At the LAK on r2SCAN geometries level, a Ga atom (bonded to 4 O; 3.77 Å from the defect) at interstitial H (charge -1; as a hydroxyl; nearest metals Zn at 2.5 Å, In at 2.7 Å, Ga at 2.8 Å, In at 2.8 Å and In at 3.0 Å) in a-In–Ga–Zn–O with cation ratio In:Ga:Zn = 1:3:2 (remark: such values missed their lab check; a learned potential made the glass; metals trap two of the electrons, and in HSE06 such forms are almost never as stable as charge +1; includes a lasting rearrangement of the glass) shows a ⁷¹Ga quadrupole coupling C_Q (eQV_zz/h) of -22.9 MHz.